DFT results

B/Ta co-substituted rutile TiO₂ (1 B and 1 Ta per 16 f.u., each replacing one Ti), space group P1, lowest-energy configuration sampled, fully relaxed at zero pressure, a ≤ b in the parent rutile frame | r2SCAN+rVV10 (remark: not checked against measurements; the rutile cell can't hold a distortion that may lower it; undoped rutile TiO2 comes out much too soft; includes local shifts around the defects) | mean polar off-centring of titanium along the a axis 0.007 angstrom | average polar shift of Ti in the b direction 0.022 angstrom | average Ti polar off-centering along c 0.014 angstrom
rutile TiO₂ with 1 Ti replaced by Dy and 1 interstitial hydrogen in a supercell of 16 formula units, space group P1, lowest-energy configuration sampled, fully relaxed at zero pressure, a ≤ b in the parent rutile frame | LDA (remark: not checked against measurements; the rutile cell can't hold a distortion that may lower it; undoped rutile TiO2 comes out much too soft; includes local shifts around the defects) | mean polar off-centring of titanium along the a axis 0.011 angstrom | average polar shift of Ti in the b direction 0.019 angstrom | average Ti polar off-centering along c 0.018 angstrom
rutile TiO2 with 1 Lu for Ti and 1 Ta for Ti in 16 formula units, lowest arrangement found, stress-free, space group Cm, the ideal rutile cell's axes a ≤ b | LDA (remark: not checked against measurements; the rutile cell can't hold a distortion that may lower it; functionals disagree on how polar it is; undoped rutile TiO2 comes out much too soft; includes local shifts around the defects) | mean polar off-centring of titanium along the a axis 0.006 angstrom | average polar shift of Ti in the b direction 0.006 angstrom | average Ti polar off-centering along c 0.006 angstrom
perovskite BaTiO3 with 1 In for Ti and 1 Ta for Ti in 8 formula units, lowest arrangement found, stress-free, space group Cm, pseudocubic axes a ≤ b ≤ c | LDA (remark: not checked against measurements; includes local shifts around the defects) | mean polar off-centring of titanium along the a axis 0.059 angstrom | average polar shift of Ti in the b direction 0.059 angstrom | average Ti polar off-centering along c 0.134 angstrom